Computed values

crystal; symmetry; functional; formation enthalpy [eV per atom]; experiment
Y2MgMoO6; Pmmn; r2SCAN+U; -3.13; -
AuZn2Bi; P21/m; r2SCAN+rVV10; -0.12; -
Al2Ba2Te5; Aea2, No. 41; DFT-r2SCAN; -1.26; -
GaLaTe3; P-1, No. 2; r2SCAN+rVV10; -1.10; -
Li2MoTe3; Pc; DFT-r2SCAN; -0.70; -
PdCu2O3; Cccm, No. 66; r2SCAN+U+rVV10; -0.78; -
BeCo2ScB2; P6/mmm, No. 191; DFT-r2SCAN; -0.35; -
IrBi2O7; P-1, No. 2; r2SCAN+rVV10; -0.93; -
AlNiBa2N3; Pmc2_1, No. 26; DFT-r2SCAN; -0.81; -
Bi3Cu; P-3, No. 147; r2SCAN+rVV10; 0.08; -
Sr2AuBi; Fm-3m; r2SCAN+rVV10; -0.97; -
HfO2; Pbcn, No. 60; DFT-r2SCAN; -3.77; HfO2 (monoclinic, P21/c): formation enthalpy = -1144.7 kJ/mol (298 K)
Co2P; Fm-3m; r2SCAN+rVV10; -0.47; Co2P (Pnma): formation enthalpy = -45 kcal/mol, or -0.65 eV/atom (298 K)
NiY2SrO5; Pnma, No. 62; r2SCAN+U; -3.12; -
FeO; Ama2; r2SCAN+U; -1.40; FeO (Fm-3m): formation enthalpy = -271.9 kJ/mol (298 K)
In2SrGeO6; Cmmm, No. 65; DFT-r2SCAN; -1.94; -